Calculated properties

[r2SCAN molecular dynamics] initially bare monoclinic HfO2(-111), then modified (O replaced by 2 Br: 0.8 per nm²), recoil ejection of HfBr2 from the surface, kick along the outward normal to the group HfBr2 as a whole with ligands that it shared with its neighbours, which has 5 Hf-O and 3 Br-Hf bonds to the surface and whose Hf lies 1.98 Å below the highest atom, 1.31 nm² cell at 0 K, one trajectory after a recoil of 18.18 eV, the departing fragment being the kicked atoms with any ligands that hung on them, less any that have broken away: magnetic moment within the departing fragment's atomic spheres at 172.42 fs = 0.00 Bohr magnetons, magnetic moment within the departing fragment's atomic spheres at 220.42 fs = 0.00 Bohr magnetons, magnetic moment within the departing fragment's atomic spheres at 283.32 fs = 0.00 Bohr magnetons